DFT results

* transfer of CO from adsorbed Mo(CO) to the Mo(321) surface, leaving a Mo adatom: harmonic transition-state theory on r2SCAN+rVV10//rev-vdW-DF2 (remark: the same calculation in rev-vdW-DF2 missed its lab check on barriers) log10 kf(200 °C) in s⁻¹ 6.2, log10 kf(300 °C) in s⁻¹ 7.5, log10 kf(400 °C) in s⁻¹ 8.4, log10 of the site-normalized backward rate constant in s⁻¹ at unit coverages, 300 °C 9.9
* underdense amorphous InGaZnO4 of density 5.53 g/cm³, O atom (neighbours Ga at 1.87 Å (which has 4 O), Ga at 1.91 Å (3 O), In at 2.12 Å (5 O); 3.0 Å from the defect) at an O vacancy (charge 0; the missing O was bonded to 1 In, 1 Ga and 1 Zn; nearest metals Ga at 1.5 Å, Zn at 1.7 Å, In at 2.1 Å, Ga at 2.8 Å and Ga at 3.3 Å): LAK on r2SCAN geometries (remark: such values missed their lab check; a learned potential made the glass) ¹⁷O quadrupolar coupling constant C_Q 5.71 MHz, asymmetry parameter η of the electric field gradient tensor 0.13